DFT results

| Formula | System | Functional | Remark | Kinematic minimum of the He ion energy for producing the threshold recoil [eV] | Kinematic minimum of the Ne ion energy for producing the threshold recoil [eV] | Kinematic minimum of the Ar ion energy for producing the threshold recoil [eV] | Kinematic minimum of the Kr ion energy for producing the threshold recoil [eV] | Kinematic minimum of the Xe ion energy for producing the threshold recoil [eV] | Lowest primary electron energy able to impart the threshold recoil [keV] |
|---|---|---|---|---|---|---|---|---|---|
| originally bare monoclinic HfO2(-111) to which HF has been added at 0.8 per nm² | recoil ejection of F from the surface, F recoil perpendicular to and away from the surface, site 0.81 Å below the outermost atom, 2 F–Hf surface bonds, cell area 1.31 nm², 0 K | r2SCAN molecular dynamics | not checked against measurements; the fragment may still share charge with the slab where its flight was stopped; from the kinematics of one elastic head-on hit from behind, so not a sputtering threshold | 14.6 | 8.40 | 9.61 | 13.9 | 19.0 | 68.1 |